DFT results

We ran DFT-HSE06 on the (11-20) surface of GaB2P2Sb in P3m1 (7.2 Å film) (remark: doubtful: it includes the strain energy of another functional's geometry) and found that its specific surface energy is 0.84 J/m2.

We ran DFT-HSE06 on a (112̄0)-oriented SnMgF₆ surface in #148 (film 13.3 angstroms in thickness) and found that its specific surface energy is 0.73 J/m2.

When the (110) surface of NbAlC in P4/nmm (8.9 Å film) is calculated with DFT-PBEsol, the specific surface energy is 1.46 J/m2.

We ran DFT-PBEsol on a (112̄0)-oriented ZnBaSi surface in #194 (film 4.3 angstroms in thickness) and found that its specific surface energy is 0.78 J/m2.